Simulation summary

At the r2SCAN, against HSE06's band edges level, interstitial Al in MgBeSn2P4 (I-4) shows an E_C − E_D of 0.66 eV, an acceptor charge transition level referenced to the VBM of 1.38 eV and a deepest defect level measured from the nearest band edge of 0.74 eV.
At the r2SCAN, against HSE06's band edges level, interstitial Co in MgZn2S3 (Cmc21) shows an E_C − E_D of 0.96 eV, an acceptor charge transition level referenced to the VBM of 3.73 eV and a deepest defect level measured from the nearest band edge of 0.96 eV.
According to r2SCAN, against HSE06's band edges, Si_P in chalcopyrite MgGeP2 has an E_C − E_D of 1.88 eV, a deepest defect level measured from the nearest band edge of 1.00 eV, an acceptor charge transition level referenced to the VBM of 1.00 eV, a classical carrier capture barrier ΔE_b of 0.83 eV and an acceptor-related photoluminescence band maximum ħω_max of 0.87 eV.
According to r2SCAN, against HSE06's band edges, interstitial Co in Y3Si6N11 (P4bm) has an E_C − E_D of 1.23 eV, an acceptor charge transition level referenced to the VBM of 3.83 eV and a deepest defect level measured from the nearest band edge of 1.48 eV.
According to a hydrogen-like model (on r2SCAN+rVV10's band mass), Zn_i in rhombohedral Cd1 Hg1 S1 Te1 (R3m) (remark: a hydrogen-like estimate) has an E_C − E_D of 0.01 eV and a deepest defect level measured from the nearest band edge of 0.03 eV.
According to r2SCAN, against HSE06's band edges, H_i in monoclinic As1 Be2 P3 Sn2 (C2) has an E_C − E_D of 0.44 eV, a deepest defect level measured from the nearest band edge of 0.44 eV, an acceptor charge transition level referenced to the VBM of 1.04 eV and an E_f(H_i⁺, E_F = E_VBM) of 1.05 eV.
At the r2SCAN, against HSE06's band edges level, H_i in tetragonal Al2 Si1 Te1 (I-42d) shows an E_C − E_D of 0.78 eV, a deepest defect level measured from the nearest band edge of 0.78 eV, an acceptor charge transition level referenced to the VBM of 0.82 eV and an E_f(H_i⁺, E_F = E_VBM) of 0.62 eV.
At the r2SCAN+rVV10, against HSE06's band edges level, Sb on Se's site in MgHgSeS (R3m) shows an E_C − E_D of 1.03 eV, an acceptor charge transition level referenced to the VBM of 0.75 eV and a deepest defect level measured from the nearest band edge of 0.49 eV.
According to a hydrogen-like model (on r2SCAN+rVV10's band mass), Li_i in cubic ordered ZnTe0.75Se0.25 (P-43m) (remark: a hydrogen-like estimate) has an E_C − E_D of 0.02 eV and a deepest defect level measured from the nearest band edge of 0.02 eV.
According to r2SCAN, against HSE06's band edges, Mo_B in monoclinic B4 C1 (Cm) has an E_C − E_D of 1.94 eV, an acceptor charge transition level referenced to the VBM of 2.18 eV and a deepest defect level measured from the nearest band edge of 1.86 eV.
According to r2SCAN, against HSE06's band edges, Ag_Zn in tetragonal Cd1 P4 Si2 Zn1 (I-4) has an E_C − E_D of 1.91 eV, an acceptor charge transition level referenced to the VBM of 0.69 eV, a deepest defect level measured from the nearest band edge of 0.69 eV, a defect-related photoluminescence (PL) peak energy of 1.34 eV and a classical carrier capture barrier ΔE_b of 4.60 eV.
At the r2SCAN, against HSE06's band edges level, Fe_i in hexagonal Ca1 O11 Ta4 (P6_322) shows an E_C − E_D of 0.41 eV and a deepest defect level measured from the nearest band edge of 2.35 eV.
According to r2SCAN, against HSE06's band edges, S_i in monoclinic O19 Sr7 W4 (C2/m) has an E_C − E_D of 1.42 eV and a deepest defect level measured from the nearest band edge of 1.42 eV.
According to r2SCAN, against HSE06's band edges, V on W's site in WO3 (Pbcm) has an E_C − E_D of 1.63 eV, an acceptor charge transition level referenced to the VBM of 1.27 eV and a deepest defect level measured from the nearest band edge of 1.27 eV.
According to r2SCAN+rVV10, against HSE06's band edges, Cr_In in rhombohedral Cd1 In1 P1 Se1 (R3m) has an E_C − E_D of 0.68 eV, an acceptor charge transition level referenced to the VBM of 1.15 eV and a deepest defect level measured from the nearest band edge of 0.68 eV.
According to r2SCAN, against HSE06's band edges, Br_i in triclinic In4 O12 Sn3 (P-1) has an E_C − E_D of 0.30 eV, an acceptor charge transition level referenced to the VBM of 2.46 eV and a deepest defect level measured from the nearest band edge of 1.29 eV.